DFT results

When CaPtZn [P-62m, hexagonal] is calculated with r2SCAN, the nearest neighbours (Pt–Zn) is 2.66 Å and the nearest neighbours (Ca–Pt) is 2.92 Å.
When Ca2PdSr [Cmcm, orthorhombic] is calculated with r2SCAN, the interband ε2 (0.5 eV) is 74, the interband ε2 (0.75 eV) is 50, the interband ε2 (1 eV) is 31, the interband ε2 (1.25 eV) is 21, the interband ε2 (1.5 eV) is 13 and the interband ε2 (2 eV) is 6.2.
We ran r2SCAN on GaMn8Nb3 [P3m1, trigonal] (remark: metallic, and in good metals electrons carry most of the heat) and found that its bulk over shear modulus is 1.08, its longitudinal sound speed is 5.08 km/s, its transverse sound speed is 3.27 km/s, its mean sound speed is 3.59 km/s, its Debye temperature is 440 K and its minimum lattice thermal conductivity is 1.1 W/(m K).
When AgGa3Sc3 [C2/m, monoclinic] is calculated with r2SCAN, the nearest neighbours (Ga–Ga) is 2.45 Å, the nearest neighbours (Ag–Ga) is 2.51 Å and the nearest neighbours (Sc–Ga) is 2.85 Å.
When Co6Ga12La [R-3m, rhombohedral] is calculated with r2SCAN, the volume is 15 Å³ per atom.
We ran r2SCAN on Al4Co5Hf [P4/mmm, tetragonal] and found that its electrons per atom (filled shells, Hf 5d) is 3.2, its band centre from the Fermi level (filled shells, Hf 5d) is -2.85 eV, its electrons per atom (filled shells, Co 3d) is 8.0, its band centre from the Fermi level (filled shells, Co 3d) is -2.04 eV, its electrons per atom (filled shells, Al 3p) is 2.4 and its band centre from the Fermi level (filled shells, Al 3p) is -4.15 eV.
When Au4BiInSb2 [I4/mmm, tetragonal] is calculated with r2SCAN, the formation energy is -0.1 eV per atom.
We ran r2SCAN+rVV10 on AsSnTe3 [P21/m, monoclinic] (remark: metallic, and in good metals electrons carry most of the heat) and found that its bulk over shear modulus is 2.51, its longitudinal sound speed is 2.71 km/s, its transverse sound speed is 1.38 km/s, its mean sound speed is 1.55 km/s, its Debye temperature is 146 K and its minimum lattice thermal conductivity is 0.31 W/(m K).
We ran r2SCAN+rVV10 on AsGe3Te3Y8 [R-3m, rhombohedral] and found that its nearest neighbours (Y–Ge) is 2.86 Å, its nearest neighbours (Y–As) is 2.92 Å and its nearest neighbours (Y–Te) is 3.11 Å.
When Ca2BiCrO6 [Cmc21] is calculated with r2SCAN+U, the sizes of spin moments (with spin-orbit coupling, Cr) is 0.80 μB and the net spin moment (with spin-orbit coupling) is 1.00 μB per formula unit.
When NiScZn11 [C2/m, monoclinic] is calculated with r2SCAN, the elastic constant (C46) is -0.4 GPa.
We ran r2SCAN on Na2HgCdF6 [P21/c] and found that its formation energy is -2.4 eV per atom.
When AsSi3V12 [Pmmm, orthorhombic] is calculated with r2SCAN, the magnetisation is 0.091 T and the spin polarisation at Fermi level is -25 %.
We ran r2SCAN on LaNi2Al5 [Immm] and found that its quadrupole coupling size (Ni) is 6.79 MHz and its highest NQR line (Ni) is 3.64 MHz.
We ran r2SCAN+rVV10 on AgCuI2 [Pmn21] and found that its nearest neighbours (Cu–I) is 2.59 Å and its nearest neighbours (Ag–I) is 2.79 Å.
When PdRh2Se4 [C2/m, monoclinic] is calculated with r2SCAN, the unscreened plasma energy of free electrons is 3.29 eV, the least unscreened plasma energy over polarisations is 2.67 eV, the lowest plasmon is 20.42 eV, the plasmonic quality −ε1/ε2 at 633 nm is 0.01, the sunlight absorbed by an opaque piece is 46 % and the daylight through a 10 nm film is 28 %.
We ran r2SCAN on Ag8BaIn4 [I4/mmm, tetragonal] and found that its calculated band gap is 0.0 eV.
We ran r2SCAN on AgAuCaSr [Amm2, orthorhombic] and found that its states at the Fermi level per eV per atom of its element (Sr 4d) is 0.78, its states at the Fermi level per eV per atom of its element (Ca 3d) is 0.53, its states at the Fermi level per eV per atom of its element (Ag 4d) is 0.031 and its states at the Fermi level per eV per atom of its element (Au 5d) is 0.044.
We ran r2SCAN on NiP2PdSr2 [P-6m2, hexagonal] and found that its shear modulus is 39.6 GPa, its Young's modulus is 102 GPa, its Poisson ratio is 0.29, its density is 5.29 g/cm³, its hydrostatic bulk modulus is 79.9 GPa and its universal anisotropy index is 0.16.
When Au4InPdSr [I-4m2, tetragonal] is calculated with r2SCAN, the bulk modulus is 103 GPa.
When CmHPo [P-6m2] is calculated with r2SCAN, the field gradient Vzz (H) is -0.33 ×10²¹ V/m², the field gradient's asymmetry (H) is 0.01, the quadrupole coupling size (H) is 0.023 MHz, the highest NQR line (H) is 0.017 MHz, the field gradient Vzz (Po) is 18.3 ×10²¹ V/m² and the field gradient's asymmetry (Po) is 0.05.
When Sc3AgGa2 [P4/mmm] is calculated with r2SCAN, the formation energy is -0.5 eV per atom.
When Ca2Pd6Sn [P-3m1, trigonal] is calculated with r2SCAN, the reflectance (450 nm) is 52 %, the reflectance (550 nm) is 53 %, the reflectance (633 nm) is 59 % and the reflectance (650 nm) is 59 %.
When AsFr2Na [P63/mmc, hexagonal] is calculated with HSE06, the calculated least direct gap is 0.45 eV, the calculated band gap with spin-orbit coupling is 0.24 eV and the calculated least direct gap with spin-orbit coupling is 0.35 eV.
When B6Ba7GeO18 [R-3, rhombohedral] is calculated with r2SCAN, the volume is 15 Å³ per atom.
We ran r2SCAN on Fe4Ga [I4/m, tetragonal] and found that its states at the Fermi level is 0.62 per eV per atom.
We ran r2SCAN+rVV10 on BaK2Te4Th [P2/m, monoclinic] and found that its volume is 40 Å³ per atom.
We ran r2SCAN on CrIr2Ru6 [C2/m, monoclinic] and found that its states at the Fermi level per eV per atom of its element (Cr 3d) is 0.68, its states at the Fermi level per eV per atom of its element (Ru 4d) is 0.89 and its states at the Fermi level per eV per atom of its element (Ir 5d) is 0.66.
We ran r2SCAN on Fe5GaNi6 [Immm, orthorhombic] and found that its magnetisation is 1.56 T and its spin polarisation at Fermi level is -48 %.
We ran r2SCAN on Au2LiZn2 [C2/m, monoclinic] and found that its states at Fermi level with spin-orbit coupling is 0.25 per eV per atom.
When HfInZr [I4mm, tetragonal] is calculated with r2SCAN, the interband ε2 (0.5 eV) is 18, the interband ε2 (0.75 eV) is 30, the interband ε2 (1 eV) is 21, the interband ε2 (1.25 eV) is 20, the interband ε2 (1.5 eV) is 28 and the interband ε2 (2 eV) is 23.
We ran r2SCAN on AuBa2In7 [P4mm, tetragonal] and found that its volume is 29 Å³ per atom.